DFT results

rhombohedral Au6 Ba1 Mg12 (space group R$\bar{3}$m) was studied in DFT (r2SCAN), where its imaginary part of the interband dielectric function at 3 eV equals 5.8 and its imaginary part of the interband dielectric function at 5 eV equals 2.6.